Formula  Space group  Functional  Result
Ru$_7$Si$_9$  #146  a learned potential, on a structure that the potential relaxed and DFT didn't  MLIP-relaxed volume (no DFT relaxation) 12.88 Å3/atom; E$_f$ (MLIP energy and geometry, not DFT-relaxed) -0.527 eV per atom; MLIP energy above competing phases (MLIP-relaxed structure, no DFT relaxation) 110 meV per atom
Ba$_2$LaSnTe$_2$  #164  r2SCAN  bulk modulus K 33 GPa
Ir2WO6  P42/mnm  HSE06  E$_f$ -1.25 eV per atom
Mg$_2$PtSr  #63  r2SCAN  bulk modulus K 44 GPa
L12 Fe3Pd  Pm-3m  r2SCAN  mass per unit volume 8.73 g/cc; energy relative to competing phases 89 meV per atom; atomization energy per atom 4.50 eV per atom; electronic DOS g(E$_F$) 0.95 per eV per atom
CaSc$_5$V$_3$  #14  r2SCAN  maximum local magnetic moment 1.91 Bohr magnetons; J$_s$ 0.16 T; abs(P(E$_F$)) 6 %
Ruddlesden-Popper Ba$_2$O$_4$Zr  #139  r2SCAN, quasi-harmonic to first order  c-axis CTE at 300 K (r2SCAN) 11.8 ppm/K
Cu3FeGa2Rh2O9  P-6m2  r2SCAN+U  energy gain of the lowest magnetic state found (collinear or noncollinear) over the trial's own order 22.5 meV per magnetic atom; stabilisation energy of non-collinear magnetic order at fixed crystal structure 27.0 meV per magnetic atom; angle between the nearest non-collinear spins 120 deg; noncollinear (NCL) energy gain ΔE vs. the lowest collinear (CL) state 22.5 meV per magnetic atom; stabilisation energy of non-coplanar magnetic order with respect to the lowest-energy planar or collinear order 0.0 meV per magnetic atom; net magnetization after relaxing the spin orientations 0.00 T